crystal  space group  case  method  remark  maximum site-projected spin moment [μ_B]  experiment
BeV2O6  C2  neutral beryllium self-interstitial, 36-atom cell  PBE0  doubtful: differences from other cells or methods may come from unequal k-meshes, smearings or other settings  0.773  -
Mn23C6  Fm-3m  tin replacing manganese (3-fold site), 1 in 23  DFT (r2SCAN)  doubtful  3.627  -
ilmenite-type NaMnCl3(10-11) surface  -  10.8 Å film  r2SCAN+rVV10  doubtful: the result may have an error that comes from the set-up or the analysis  4.553  -
Cs2CuMnCl6  I4/mmm  (100) surface, 14.4 Å film  HISS  -  4.549  -
NaLi2CrO4(100) surface  I-42m  7.5 Å film  hybrid DFT (HSE06)  -  0.901  -
Ba2ZrFeO6  Fm-3m  -  hybrid DFT (HSE06)  doubtful: the run may have ended in a false, metastable or unconverged electronic or spin state  1.962  -
ScInCrF6(100) surface  C2  11.6 Å film  DFT-PBEsol  -  3.145  -
VMo2TaS8  P3m1  -  HSE03  -  1.120  -
Co3Sn2Se2  R-3m  -  optB88-vdW  doubtful: the smearing may have much effect on the result  0.288  -
WCoGe  P31m  arsenic replacing germanium (9-fold site), 1 in 9  hybrid DFT (HSE06)  -  1.618  -
wurtzite MgSe  P63mc  C substituting for Se, 1 in 24  hybrid DFT (HSE06)  doubtful: differences from other cells or methods may come from unequal k-meshes, smearings or other settings  0.713  -
Ca3Co2O6  R-3c  -  BLYP  -  2.706  ordered moment 5.3 μB (for Co, CoII site, long-period incommensurate structure, moments along c, neutron diffraction)
Sr2CuGe2O7  P-421m  -  SOGGA  -  0.618  -
MnN  I4/mmm  -  HISS  -  3.661  MnN (θ, tetragonally distorted rocksalt, I4/mmm): ordered moment 3.3 μB (for Mn, 298 K, neutron powder diffraction)
Ba3ZrFe2O9  P-3m1  -  DFT (r2SCAN)  -  3.404  -
CuC4N2H4Cl2  C2/m  -  HISS  -  0.722  -